Calculated properties

Crystal	Symmetry	System	Theory	Result
titanium monosilicide	Pnma	V_Si–P complex, P with 2 Si and 7 Ti neighbors	r2SCAN	QTAIM atomic charge q(P) -1.75 e; Bader atomic volume of phosphorus 19.6 Å^3
zinc-blende indium phosphide	F-43m	Ag incorporated on the In sublattice, charge state -2	r2SCAN	P Bader charge averaged over 4 atoms located 2.5 Å from the center of the defect -0.72 e; In Bader charge averaged over 12 atoms located 4.1 Å from the center of the defect 0.81 e
bare Cu(100)	-	P atom (bonded to 3 H, and to Cu of the surface) of intact adsorbed PH3, coverage 0.99 per nm²	r²SCAN on r²SCAN+rVV10 geometries	Bader charge on P in the ground state 1.51 e; Bader charge on P in the core-hole state, including the charge of the hole 0.25 e; number of electrons gained by the adsorbate on core-hole formation from Bader analysis, which overestimates the charge transfer 0.70